Relaxed structures from a DFT study of V on Al's site at the threading mixed (a+c) dislocation in AlN (P63mc)

They can include metastable forms and reference structures, such as a clean host or a free molecule. Learned potentials proposed many of the starting structures, and made any amorphous part.

The defect in the dipole's cell (Al335N336V, net moment 2 μB), relaxed in r2SCAN:
672
Lattice="18.421 -18.8895 1.8583 18.7425 18.8895 -2.6399 0 0 9.9566" pbc="T T T"
N 16.703 11.747 -1.48
N 22.889 11.658 -1.549
Al 27.492 7.236 -1.389
N 19.826 11.7 -1.433
N 15.289 14.512 -1.383
Al 25.938 9.855 -1.262
N 18.456 14.422 -1.262
N 21.547 14.378 -1.289
Al 24.436 7.21 -1.07
Al 13.501 9.946 -1.148
Al 26.071 4.581 -1.027
Al 15.113 7.206 -0.997
Al 22.873 9.874 -0.999
Al 24.457 12.521 -1.021
N 20.375 17.099 -0.99
N 17.29 17.156 -0.989
Al 18.26 7.217 -0.883
Al 21.368 7.204 -0.906
Al 16.654 9.925 -0.945
Al 19.785 9.898 -0.894
Al 15.136 12.663 -0.945
Al 27.878 2.033 -0.764
Al 16.836 4.516 -0.793
Al 19.959 4.52 -0.763
Al 23.038 4.522 -0.832
Al 18.295 12.603 -0.805
Al 21.401 12.572 -0.829
Al 34.469 0.995 -0.674
Al 31.371 1.284 -0.71
Al 24.841 1.852 -0.661
Al 18.683 1.82 -0.571
Al 21.768 1.82 -0.592
Al 16.942 15.336 -0.621
Al 20.057 15.285 -0.589
Al 29.575 -0.495 -0.537
Al 23.592 -0.879 -0.37
Al 26.662 -0.804 -0.379
Al 18.89 18.012 -0.293
N 31.822 4.676 -0.205
Al 25.462 -3.564 -0.096
Al 9.436 0.452 -0.073
Al 33.395 3.723 -0.1
N 30.392 -4.281 -0.016
Al 6.544 0.776 0.05
N 7.098 4.416 -0.016
Al 28.651 -3.462 0.122
Al 3.484 0.867 0.051
Al 27.196 -6.244 0.196
Al 13.181 -3.683 0.241
N 8.841 7.104 0.307
Al 5.431 3.537 0.384
N 28.97 4.637 0.386
N 10.377 4.271 0.483
N 27.441 7.249 0.492
N 10.412 9.922 0.465
Al 30.361 -6.125 0.552
N 8.714 -4.668 0.635
Al 8.621 3.433 0.602
N 25.898 9.88 0.623
Al 11.769 -6.374 0.717
Al 7.2 6.209 0.702
N 11.969 7.119 0.658
N 7.17 -7.278 0.795
Al 30.528 3.836 0.798
N 24.414 7.211 0.817
N 13.523 9.949 0.769
N 32.62 -1.578 0.878
N 26.048 4.559 0.855
Al 29.017 6.399 0.922
N 15.128 7.195 0.916
N 22.85 9.889 0.893
N 24.409 12.559 0.867
Al 10.256 -9.018 0.989
Al 10.271 -3.882 1.004
N 13.68 4.412 0.969
Al 10.367 6.125 1.047
N 18.269 7.21 1.021
N 21.365 7.201 0.989
N 16.663 9.928 0.963
N 19.778 9.906 1.005
N 15.154 12.676 0.965
Al 32.217 -3.405 1.078
N 27.925 1.956 1.121
N 16.856 4.496 1.115
N 19.975 4.506 1.138
N 23.043 4.508 1.061
Al 27.472 9.007 1.055
N 18.284 12.62 1.098
N 21.369 12.597 1.068
Al 8.742 -6.416 1.208
N 5.814 -4.577 1.164
N 34.479 1.038 1.232
N 31.39 1.415 1.196
N 24.867 1.824 1.238
Al 11.942 8.975 1.201
N 29.551 -0.544 1.335
N 12.502 1.61 1.333
N 15.608 1.762 1.32
N 18.705 1.801 1.332
N 21.792 1.802 1.309
Al 25.982 6.347 1.326
N 20.009 15.319 1.312
N 16.905 15.355 1.283
Al 27.614 3.747 1.422
Al 13.559 6.259 1.422
Al 24.408 8.986 1.378
Al 13.52 11.786 1.361
N 7.788 -1.971 1.497
N 20.531 -0.908 1.543
N 23.612 -0.9 1.53
N 26.672 -0.839 1.515
Al 12.164 3.438 1.545
Al 15.077 9.024 1.461
Al 22.906 11.653 1.54
N 4.715 -1.837 1.597
N 11.318 -1.333 1.635
N 14.354 -0.997 1.641
N 17.444 -0.919 1.577
Al 34.251 -0.797 1.576
Al 16.715 6.316 1.601
Al 19.839 6.313 1.64
Al 22.928 6.307 1.553
Al 18.221 9.015 1.582
Al 21.331 8.991 1.556
Al 16.69 11.729 1.589
Al 19.825 11.688 1.646
N 18.846 18.05 1.605
N 22.325 -14.386 1.706
N 19.208 -14.335 1.718
Al 7.376 -3.752 1.727
N 22.354 -3.618 1.746
Al 31.313 -0.501 1.724
Al 15.324 3.582 1.723
Al 24.611 3.634 1.655
Al 15.258 14.461 1.678
N 19.252 -3.614 1.764
N 25.487 -3.593 1.812
N 9.411 0.484 1.79
Al 18.452 3.614 1.783
Al 21.549 3.612 1.762
N 33.4 3.789 1.78
Al 18.435 14.391 1.811
Al 21.533 14.356 1.793
Al 18.823 -17.977 1.925
N 16.146 -14.262 1.871
N 20.938 -11.683 1.871
N 24.086 -11.733 1.933
N 22.557 -9.017 1.94
N 20.947 -6.315 1.885
N 24.074 -6.319 1.926
N 16.18 -3.634 1.872
N 6.554 0.815 1.94
Al 23.372 0.917 1.95
Al 26.465 0.993 1.887
Al 29.541 1.342 1.901
N 17.839 -11.639 1.97
N 19.437 -8.988 1.964
N 17.85 -6.306 1.97
Al 4.383 -3.646 1.974
N 28.672 -3.477 2.019
Al 14.129 0.833 2.015
N 3.503 0.895 1.951
Al 17.2 0.897 1.998
Al 20.285 0.906 1.984
Al 33.026 2.011 2.008
N 16.348 -8.977 2.139
N 25.702 -9.024 2.064
N 27.224 -6.259 2.106
N 13.155 -3.759 2.108
Al 17.275 17.114 2.083
Al 20.352 17.071 2.086
Al 20.731 -15.296 2.204
N 14.783 -6.34 2.193
Al 19.024 -1.802 2.218
Al 22.109 -1.8 2.195
Al 25.2 -1.764 2.208
Al 28.291 -1.636 2.201
Al 11.171 0.521 2.178
Al 17.659 -15.255 2.279
N 14.764 -11.607 2.257
Al 15.951 -1.824 2.29
Al 9.481 -1.486 2.333
Al 6.335 -1.02 2.275
Al 3.23 -0.926 2.324
N 5.454 3.572 2.291
Al 19.378 -12.577 2.446
Al 22.479 -12.615 2.423
Al 20.823 -4.505 2.387
Al 23.944 -4.496 2.412
Al 12.899 -1.969 2.4
Al 20.99 -9.9 2.515
N 13.27 -8.971 2.46
Al 19.412 -7.196 2.532
Al 22.514 -7.209 2.503
N 30.41 -6.13 2.475
Al 17.747 -4.504 2.462
N 8.635 3.435 2.491
Al 16.32 -12.529 2.639
Al 17.907 -9.875 2.623
Al 24.112 -9.928 2.561
Al 25.654 -7.193 2.61
N 11.718 -6.344 2.596
Al 27.122 -4.413 2.56
Al 8.187 1.592 2.647
Al 5.104 1.742 2.649
Al 2.018 1.802 2.646
N 30.431 3.704 2.571
N 7.229 6.227 2.612
N 11.721 -11.591 2.693
Al 16.35 -7.2 2.701
Al 14.723 -4.551 2.661
Al 27.252 -9.943 2.756
N 10.145 -3.664 2.774
Al 31.969 4.62 2.832
N 28.963 6.357 2.802
Al 14.843 -9.853 2.889
N 10.205 -8.994 2.869
Al 28.804 -7.116 2.869
N 27.426 8.979 2.939
Al 13.3 -7.207 3.02
N 32.166 -3.425 2.959
Al 7.101 4.376 3.047
N 10.422 6.127 2.969
Al 13.286 -12.479 3.069
N 8.687 -6.363 3.087
Al 11.705 -4.555 3.109
Al 30.431 -4.295 3.069
N 11.976 8.963 3.118
N 25.931 6.314 3.212
Al 11.789 -9.848 3.281
N 27.53 3.677 3.287
N 13.586 6.244 3.333
N 24.371 8.968 3.267
N 13.545 11.794 3.278
N 12.145 3.449 3.437
N 22.89 6.282 3.448
Al 8.812 7.091 3.368
N 15.095 9.022 3.372
N 22.889 11.658 3.43
Al 10.263 -7.247 3.459
N 34.22 -0.77 3.466
N 24.553 3.593 3.547
Al 29.106 4.612 3.495
N 16.712 6.302 3.507
N 19.816 6.296 3.54
N 18.219 9.014 3.486
N 21.312 8.984 3.452
Al 10.385 9.915 3.527
N 16.703 11.747 3.499
N 19.827 11.699 3.545
N 7.278 -3.667 3.594
N 31.295 -0.515 3.595
N 15.303 3.561 3.63
Al 10.424 4.298 3.569
Al 27.492 7.234 3.591
N 15.289 14.511 3.595
N 18.419 3.589 3.686
N 21.504 3.581 3.661
Al 11.951 7.128 3.719
Al 25.938 9.854 3.716
N 18.458 14.418 3.716
N 21.547 14.378 3.689
N 18.84 -17.946 3.828
Al 8.832 -4.626 3.752
N 26.418 0.948 3.789
N 29.5 1.296 3.783
Al 13.5 9.946 3.83
Al 7.217 -7.259 3.893
N 4.318 -3.602 3.866
Al 32.627 -1.647 3.947
N 14.103 0.798 3.911
N 17.165 0.864 3.898
N 20.241 0.873 3.885
N 23.324 0.878 3.851
N 33.022 2.038 3.884
Al 24.435 7.21 3.908
Al 13.658 4.453 4.03
Al 26.068 4.582 3.953
Al 15.113 7.206 3.981
Al 16.654 9.924 4.034
Al 22.873 9.874 3.98
Al 24.457 12.521 3.958
Al 15.135 12.662 4.034
N 17.294 17.145 3.986
N 20.376 17.098 3.989
N 20.751 -15.269 4.106
N 18.983 -1.835 4.117
N 22.071 -1.833 4.097
N 25.167 -1.803 4.11
N 28.252 -1.697 4.096
N 11.153 0.552 4.054
Al 23.036 4.522 4.147
Al 18.26 7.217 4.096
Al 21.367 7.204 4.072
Al 19.785 9.897 4.084
Al 21.401 12.571 4.15
N 17.674 -15.223 4.172
N 15.91 -1.863 4.186
N 9.423 -1.381 4.234
N 6.277 -0.966 4.177
N 3.177 -0.881 4.224
Al 27.878 2.028 4.215
Al 16.836 4.516 4.185
Al 19.959 4.52 4.216
Al 18.296 12.601 4.174
N 19.379 -12.556 4.342
N 22.492 -12.592 4.325
Al 5.827 -4.599 4.261
N 20.794 -4.527 4.288
N 23.928 -4.518 4.319
N 12.88 -2.024 4.279
Al 34.48 0.97 4.306
Al 31.374 1.274 4.258
Al 24.841 1.851 4.316
N 20.985 -9.891 4.415
N 19.388 -7.204 4.428
N 22.506 -7.216 4.407
N 17.705 -4.532 4.356
Al 29.575 -0.501 4.439
Al 12.503 1.674 4.403
Al 15.592 1.792 4.394
Al 18.682 1.82 4.408
Al 21.768 1.82 4.386
Al 16.944 15.33 4.357
Al 20.057 15.284 4.389
N 16.309 -12.501 4.522
N 17.887 -9.866 4.515
N 24.123 -9.922 4.468
N 25.664 -7.205 4.523
N 14.661 -4.586 4.545
N 27.12 -4.447 4.476
N 8.136 1.655 4.539
N 1.977 1.844 4.546
N 5.064 1.789 4.549
Al 17.356 -17.033 4.553
N 16.308 -7.211 4.589
Al 7.735 -2.044 4.595
Al 20.51 -0.889 4.62
Al 23.592 -0.879 4.609
Al 26.662 -0.804 4.599
N 27.28 -9.953 4.673
Al 4.686 -1.87 4.675
Al 11.287 -1.214 4.73
Al 14.34 -0.954 4.717
Al 17.427 -0.895 4.654
N 31.901 4.669 4.713
Al 18.889 18.009 4.685
Al 19.251 -14.369 4.797
Al 22.348 -14.416 4.779
N 14.807 -9.855 4.774
N 28.837 -7.133 4.788
Al 19.238 -3.596 4.843
Al 22.333 -3.599 4.82
Al 33.454 3.691 4.838
N 13.258 -12.489 4.947
Al 20.953 -11.696 4.949
N 13.243 -7.235 4.904
Al 25.462 -3.565 4.882
Al 9.437 0.452 4.905
Al 16.225 -14.301 4.961
Al 24.08 -11.746 5.001
Al 19.449 -8.986 5.045
Al 22.551 -9.014 5.015
Al 20.94 -6.302 4.963
Al 24.056 -6.304 4.999
N 11.621 -4.635 4.978
N 30.392 -4.28 4.962
Al 16.178 -3.608 4.957
Al 6.545 0.776 5.028
Al 3.486 0.866 5.03
N 7.1 4.416 4.962
Al 17.878 -11.654 5.057
Al 25.681 -9.024 5.131
Al 17.856 -6.293 5.053
Al 28.65 -3.463 5.099
N 11.743 -9.874 5.162
Al 16.377 -8.973 5.226
Al 27.195 -6.245 5.175
Al 13.18 -3.684 5.219
Al 14.835 -11.622 5.35
N 10.205 -7.279 5.339
Al 14.804 -6.32 5.288
N 8.842 7.104 5.285
Al 5.434 3.537 5.362
N 29.028 4.61 5.361
N 10.413 9.922 5.444
Al 30.361 -6.125 5.53
N 10.378 4.271 5.462
N 27.454 7.237 5.47
Al 13.316 -8.984 5.555
N 8.714 -4.668 5.614
Al 8.622 3.433 5.581
N 11.969 7.119 5.637
N 25.902 9.876 5.601
Al 11.769 -6.375 5.695
Al 7.201 6.209 5.681
N 13.523 9.949 5.747
Al 11.788 -11.62 5.787
N 7.17 -7.278 5.774
Al 30.604 3.813 5.767
N 26.064 4.556 5.833
N 24.42 7.209 5.795
N 24.411 12.558 5.845
N 32.622 -1.578 5.856
N 13.681 4.412 5.947
Al 29.036 6.383 5.893
N 15.128 7.195 5.894
N 16.664 9.928 5.941
N 22.852 9.888 5.872
N 15.154 12.678 5.944
Al 10.257 -9.02 5.968
Al 10.271 -3.882 5.983
N 23.049 4.508 6.039
Al 10.367 6.126 6.025
N 18.27 7.21 5.999
N 21.367 7.201 5.968
Al 27.478 9 6.031
N 19.779 9.906 5.984
N 21.37 12.597 6.046
N 5.814 -4.577 6.142
Al 32.216 -3.405 6.055
N 27.922 1.949 6.099
N 16.857 4.496 6.093
N 19.977 4.506 6.116
N 18.283 12.622 6.077
Al 8.742 -6.417 6.186
N 34.493 1.002 6.209
N 31.376 1.446 6.162
N 24.867 1.823 6.215
Al 11.942 8.975 6.18
N 29.556 -0.549 6.312
N 12.502 1.61 6.311
N 15.608 1.762 6.298
N 18.705 1.801 6.31
N 21.792 1.803 6.287
Al 25.989 6.345 6.304
Al 13.52 11.787 6.34
N 20.009 15.319 6.29
N 16.903 15.36 6.263
Al 27.638 3.744 6.393
Al 13.559 6.259 6.401
Al 15.078 9.025 6.44
Al 24.41 8.984 6.356
N 17.318 -16.995 6.452
N 7.788 -1.971 6.475
N 20.531 -0.907 6.521
N 23.613 -0.9 6.509
N 26.673 -0.839 6.495
Al 12.164 3.438 6.523
Al 22.931 6.307 6.531
Al 21.332 8.991 6.534
Al 22.907 11.652 6.518
N 4.715 -1.837 6.576
N 11.317 -1.334 6.614
N 14.354 -0.997 6.619
N 17.444 -0.919 6.555
Al 34.257 -0.815 6.561
Al 24.62 3.634 6.632
Al 16.716 6.316 6.58
Al 19.84 6.313 6.618
Al 18.221 9.015 6.561
Al 16.69 11.73 6.568
Al 19.824 11.689 6.624
N 18.844 18.051 6.583
N 22.33 -14.385 6.683
N 19.22 -14.334 6.691
Al 7.377 -3.752 6.705
N 19.252 -3.613 6.742
N 22.354 -3.618 6.724
Al 31.317 -0.5 6.7
Al 15.324 3.582 6.701
Al 21.552 3.612 6.74
N 33.518 3.713 6.673
Al 15.256 14.463 6.657
N 16.18 -14.258 6.837
N 20.941 -11.682 6.849
N 25.487 -3.593 6.791
N 9.411 0.484 6.768
Al 18.453 3.614 6.761
Al 18.434 14.394 6.79
Al 21.533 14.356 6.772
Al 18.828 -17.98 6.906
N 24.087 -11.733 6.911
N 17.846 -11.639 6.949
N 19.439 -8.987 6.942
N 22.558 -9.016 6.919
N 17.85 -6.305 6.948
N 20.948 -6.314 6.863
N 24.074 -6.319 6.904
N 16.18 -3.634 6.851
N 6.554 0.815 6.918
N 3.505 0.894 6.929
Al 23.372 0.918 6.928
Al 26.462 0.993 6.867
Al 29.529 1.325 6.871
N 25.702 -9.024 7.042
Al 4.383 -3.646 6.952
N 28.672 -3.478 6.997
Al 14.129 0.833 6.993
Al 17.2 0.898 6.976
Al 20.285 0.907 6.962
Al 33.046 1.99 6.966
N 16.351 -8.975 7.115
N 27.224 -6.26 7.084
N 13.155 -3.76 7.086
Al 17.272 17.122 7.065
Al 20.35 17.073 7.064
Al 20.739 -15.296 7.182
N 14.782 -11.602 7.233
N 14.783 -6.341 7.172
Al 19.024 -1.802 7.196
Al 22.109 -1.8 7.174
Al 25.2 -1.764 7.186
Al 28.292 -1.638 7.18
Al 11.171 0.521 7.157
Al 17.679 -15.255 7.255
Al 15.951 -1.824 7.268
Al 9.481 -1.485 7.311
Al 6.335 -1.02 7.253
Al 3.23 -0.926 7.302
N 5.458 3.572 7.27
Al 19.383 -12.578 7.424
Al 22.481 -12.615 7.401
N 13.272 -8.974 7.439
Al 17.747 -4.504 7.44
Al 20.823 -4.505 7.366
Al 23.944 -4.496 7.39
Al 12.899 -1.97 7.378
Al 20.991 -9.899 7.493
Al 24.112 -9.927 7.539
Al 19.413 -7.196 7.51
Al 22.515 -7.209 7.481
N 30.41 -6.13 7.453
Al 27.121 -4.413 7.538
N 8.637 3.436 7.471
Al 16.33 -12.534 7.616
Al 17.909 -9.875 7.6
Al 25.655 -7.193 7.588
N 11.718 -6.345 7.574
Al 14.722 -4.551 7.639
Al 8.188 1.592 7.626
Al 5.104 1.742 7.628
Al 2.019 1.802 7.623
N 30.44 3.718 7.565
N 7.23 6.227 7.59
N 11.731 -11.601 7.662
Al 27.252 -9.943 7.735
Al 16.352 -7.199 7.678
N 10.21 -8.999 7.848
Al 28.805 -7.116 7.848
N 10.145 -3.665 7.753
V 32.074 4.599 7.809
N 28.965 6.36 7.776
Al 14.849 -9.851 7.867
N 32.164 -3.422 7.937
N 10.423 6.127 7.948
N 27.426 8.98 7.916
Al 13.307 -12.482 8.018
Al 13.3 -7.209 7.998
Al 30.431 -4.295 8.047
Al 7.103 4.376 8.025
N 8.689 -6.365 8.065
Al 11.705 -4.556 8.088
N 11.976 8.963 8.097
N 25.933 6.314 8.19
N 24.371 8.968 8.245
Al 11.793 -9.858 8.259
N 27.535 3.678 8.257
N 13.587 6.244 8.311
Al 8.812 7.091 8.346
N 13.545 11.794 8.257
Al 10.264 -7.25 8.437
N 12.145 3.449 8.415
N 22.89 6.282 8.426
N 15.095 9.022 8.351
N 21.312 8.984 8.431
N 34.216 -0.763 8.453
N 24.556 3.593 8.524
Al 10.423 4.298 8.547
Al 29.102 4.628 8.485
N 16.712 6.302 8.485
N 19.816 6.296 8.518
N 18.219 9.014 8.464
Al 10.385 9.915 8.506
N 7.279 -3.668 8.572
N 31.297 -0.503 8.569
N 15.303 3.562 8.608
N 21.505 3.581 8.639
Al 8.833 -4.628 8.73
N 18.42 3.589 8.665
Al 11.952 7.128 8.697
N 18.844 -17.95 8.807
N 4.318 -3.602 8.844
N 23.325 0.879 8.829
N 26.419 0.95 8.768
N 29.501 1.303 8.756
Al 7.219 -7.262 8.87
Al 32.624 -1.641 8.929
N 14.103 0.799 8.889
N 17.165 0.864 8.876
N 20.242 0.873 8.863
N 33.004 2.068 8.854
N 11.153 0.552 9.032
Al 13.658 4.454 9.008
N 20.762 -15.27 9.084
N 17.708 -15.228 9.149
N 18.983 -1.834 9.095
N 22.071 -1.833 9.075
N 25.168 -1.802 9.088
N 28.255 -1.694 9.074
Al 5.827 -4.6 9.239
N 15.91 -1.863 9.165
N 9.423 -1.381 9.213
N 6.277 -0.967 9.156
N 3.176 -0.881 9.203
N 19.384 -12.556 9.321
N 22.494 -12.592 9.304
N 17.706 -4.53 9.334
N 20.794 -4.527 9.266
N 23.928 -4.518 9.298
N 12.88 -2.023 9.257
N 20.987 -9.89 9.393
N 24.124 -9.922 9.447
N 19.389 -7.204 9.406
N 22.507 -7.215 9.385
Al 12.503 1.674 9.381
Al 15.592 1.792 9.373
Al 17.356 -17.035 9.525
N 16.315 -12.509 9.504
N 17.889 -9.866 9.492
N 25.665 -7.205 9.501
N 14.662 -4.585 9.524
N 27.121 -4.446 9.455
N 8.136 1.655 9.517
N 1.974 1.845 9.524
N 5.062 1.789 9.527
N 16.31 -7.208 9.567
Al 7.735 -2.045 9.573
Al 17.427 -0.894 9.632
Al 20.51 -0.889 9.598
N 27.28 -9.953 9.651
Al 4.685 -1.87 9.653
Al 11.287 -1.214 9.708
Al 14.341 -0.954 9.695
Al 19.265 -14.369 9.778
Al 22.352 -14.416 9.759
N 14.815 -9.845 9.753
N 28.837 -7.133 9.767
Al 19.239 -3.595 9.821
Al 22.334 -3.599 9.798
Al 16.255 -14.315 9.936
N 13.26 -12.438 9.894
Al 20.956 -11.695 9.928
N 13.244 -7.233 9.882
Al 20.94 -6.302 9.941
Al 16.179 -3.607 9.935
Al 17.883 -11.654 10.035
Al 24.082 -11.745 9.98
Al 19.45 -8.985 10.023
Al 22.552 -9.014 9.993
Al 17.857 -6.291 10.031
Al 24.056 -6.304 9.977
N 11.622 -4.635 9.956
N 11.741 -9.87 10.141
Al 25.682 -9.024 10.11
Al 16.382 -8.968 10.206
Al 14.846 -11.609 10.327
N 10.205 -7.277 10.317
Al 14.805 -6.319 10.266
Al 13.316 -8.983 10.532
Al 11.788 -11.616 10.771
N 17.313 -16.991 11.425
